{"formula": "tetragonal Zn3Ga", "sg": "No. 139", "xc": "r2SCAN meta-GGA", "imaginary dielectric function ε_2 (interband only) at 3 eV": 9.8, "imaginary dielectric function ε_2 (interband only) at 5 eV": 1.5}
{"formula": "tetragonal TiNi2Ir", "sg": "No. 123", "xc": "r2SCAN meta-GGA", "imaginary dielectric function ε_2 (interband only) at 3 eV": 26, "imaginary dielectric function ε_2 (interband only) at 5 eV": 7.8}
{"formula": "RbOs2O6 beta-pyrochlore", "xc": "r2SCAN meta-GGA", "imaginary dielectric function ε_2 (interband only) at 0.5 eV": 37, "imaginary dielectric function ε_2 (interband only) at 0.75 eV": 24, "imaginary dielectric function ε_2 (interband only) at 1 eV": 23, "imaginary dielectric function ε_2 (interband only) at 1.25 eV": 19, "imaginary dielectric function ε_2 (interband only) at 1.5 eV": 15, "imaginary dielectric function ε_2 (interband only) at 2 eV": 3.6}
{"formula": "orthorhombic HfZn4", "sg": "No. 74", "xc": "r2SCAN meta-GGA", "imaginary dielectric function ε_2 (interband only) at 0.5 eV": 58, "imaginary dielectric function ε_2 (interband only) at 0.75 eV": 36, "imaginary dielectric function ε_2 (interband only) at 1 eV": 31, "imaginary dielectric function ε_2 (interband only) at 1.25 eV": 28, "imaginary dielectric function ε_2 (interband only) at 1.5 eV": 29, "imaginary dielectric function ε_2 (interband only) at 2 eV": 21}